Calculated properties

Crystal	System	Theory	Remark	Result
gaseous AlMe(NHtBu)⁺	singlet, cation of: (tert-butylamido)(methyl)aluminium	ωB97X-D3(BJ)	-	ZPVE 4.759 eV
gas-phase dissociative electron attachment e⁻ + cyclohexene → C6H9⁻ (SMILES [CH]1C=CCCC1) + H	-	r²SCAN-D4//ωB97X-D3(BJ)	not checked against measurements	Eth (thermochemical, 0 K) 3.19 eV
amorphous phase of In-Ga-Zn-O with 4:2:3 cation stoichiometry	O atom (bonded to 2 In and 1 Ga; 3.13 Å from the defect) at an O vacancy (charge 0; the missing O was bonded to 1 In, 1 Ga and 1 Zn; nearest metals Ga at 1.5 Å, Zn at 1.6 Å, In at 2.1 Å, In at 3.2 Å and In at 3.4 Å)	LAK on r²SCAN geometries	such values missed their lab check; a learned potential made the glass	electric quadrupole coupling constant C_Q of the O-17 nucleus 4.48 MHz
wurtzite Al0.67Sc0.33N alloyed with Be at 8.33% of the metal sites and O at 8.33% of the non-metal sites	stress-free, one quasi-random Al28Sc16Be4N44O4 cell, single domain	DFT-HSE06	the same calculation in r2SCAN+rVV10 missed its lab check; uncertain, as one strain is very soft	piezoelectric coefficient d31 -7.7 pm/V; piezoelectric coefficient d15 -2.0 pm/V
gas-phase reaction SiMe3Et → SiHMe3 + C2H4	-	r²SCAN-D4//PBE0-D3(BJ)	not checked against measurements	enthalpy of reaction at 298 K 133.3 kJ mol⁻¹
clean Si(001) 2×1	reaction S (adatom) + Si (top layer) → S (top layer) + Si (adatom) (an adatom's exchange into the top layer), 2.36 nm² cell	HSE06-D3(BJ)//r²SCAN+rVV10	not checked against measurements; a bare dimer is flat rather than buckled in some state	ΔE_rxn 1.26 eV; reaction energy into the product at the optimal site identified 0.80 eV
scission of chemisorbed HCl into adsorbed Cl and H on C54-TiSi2(111) terminated by Si	-	RPBE//rev-vdW-DF2	-	transition-state energy relative to the adsorbed reactant 0.22 eV; transition-state energy referenced to the vapor-phase reactant 0.24 eV
methylated amorphous SiO2 as a model for SiOCH, with 2.8 Si–CH3 nm⁻² and 1.4 OH nm⁻²	tris(tert-butoxy)(hydroxy)silane adsorbed, 1.45 nm² cell, gas at 10 Pa	transition-state theory on ωB97M-V//r²SCAN+rVV10	not checked against measurements; one patch of a glass that a learned potential made; the slab may have a lower form	log₁₀ of the equilibrium fractional surface coverage of the undissociated molecule at 250 °C, reactions excluded -5.7
gas-phase dissociative electron attachment e⁻ + AsEt → As⁻ + C2H5	-	ωB97M-V//ωB97X-D3(BJ)	not checked against measurements	Eth (thermochemical, 0 K) 1.46 eV
unpassivated silicon (100) in the p(2×2) tilted-dimer structure	surface Si atom (bonded to 3 Si, and to C of the adsorbate; 0.4 Å below the adsorbate-free surface's top heavy atom; one of 2 alike) beside intact adsorbed CF2, coverage 0.85 per nm²	r²SCAN ΔSCF on r²SCAN+rVV10 geometries	-	Si 2p3/2 binding energy (referenced to the vacuum level of the adsorbate-free surface, calibrated to one measured line) 104.10 eV; XPS chemical shift of Si 2p3/2 from the substrate component -0.15 eV; initial-state term of ΔEB(Si 2p3/2) relative to the substrate line -0.18 eV; ΔBE_final(Si 2p3/2) vs. substrate peak 0.03 eV
amorphous InGaZnO4 with a low mass density of 5.53 g cm⁻³	O atom (bonded to 1 In, 1 Ga and 1 Zn at 1.81 to 2.16 Å), defect-free, quenched sample 1	HSE06 on r²SCAN geometries	such values missed their lab check; a learned potential made the glass; the sign means little, as η is near 1	electric quadrupole coupling constant C_Q of the O-17 nucleus -3.54 MHz
lanthanum- and scandium-doped Pca2_1 Hf0.5Zr0.5O2 with the two dopants on 3.12% and 3.12% of the cation sites respectively and 1.56% of the O sites vacant for charge compensation	stress-free, one quasi-random Hf15Zr15LaScO63 cell, uniform polarization reversal with oxygen crossing the cation planes, through Pbcm	DFT (LDA)	not checked against measurements	polarization switching barrier 142.1 meV per formula unit; end-point energy difference of the switching path (final minus initial) at fixed dopant arrangement -1.3 meV per formula unit; spontaneous polarization Ps (half the switched charge along c) 65.8 μC/cm²
decomposition step of surface-bound cyclic CH(SiH)CHCHCHCH to cyclic CH(Si)CHCHCHCH plus adsorbed H on Co/Si-terminated CoSi2(110)	-	rev-vdW-DF2	this method missed its lab check; the saddle has no imaginary mode on a rigid slab	transition-state energy relative to the adsorbed reactant 0.45 eV
thermal ALD of PtSi on Si-terminated PtSi(011) (axes b < a < c) from Pt(acac)2, then SiHCl3, then H2	doses: 10 Pa for 2 s then 100 Pa for 10 s then 100 Pa for 10 s, with 5 s purges, acac: acetylacetonate	a mean-field microkinetic model on rev-vdW-DF2 (worse than guessing on published processes)	this model missed its lab check; the model has no sink for the precursor's carbon, so any that stays limits growth; saturation is unsure, as dense layers rebuild the surface; self-limited growth, off the film's composition; not yet steady	net per-cycle Pt growth at 400 °C 0.69 atoms/nm²; net per-cycle Si growth at 400 °C 0.16 atoms/nm²
bilayer of GaSe-type Ga2SSe (Se-Ga-Ga-S from the bottom) on H-MoTe2 in AbA BccB stacking	sites lettered from the bottom, anions in capitals, strained to a common lattice	r²SCAN+rVV10	not checked against measurements	valence band maximum at the K point with respect to the top-surface vacuum level -5.356 eV; contribution of layer 1 from the bottom to the valence band maximum 100 %; contribution of layer 2 from the bottom to the valence band maximum 0.00 %; CB edge position (K point) vs. top vacuum level -4.312 eV; wavefunction weight on layer 1 from the bottom at the conduction band edge Ec 100 %; wavefunction weight on layer 2 from the bottom at the conduction band edge Ec 0.00 %
freestanding (011)-oriented monoclinic HfO2 (P21/c) thin film with a thickness of 8 cation layers	at +1.5% biaxial strain, bare	r²SCAN+rVV10	not checked against measurements	mean QTAIM charge of the cations in cation plane 1 from the surface (top and bottom averaged) 2.59 e; mean QTAIM charge of the cations in cation plane 2 from the surface (top and bottom averaged) 2.64 e; mean QTAIM charge of the cations in cation plane 3 from the surface (top and bottom averaged) 2.66 e; mean QTAIM charge of the cations in cation plane 4 from the surface (top and bottom averaged) 2.66 e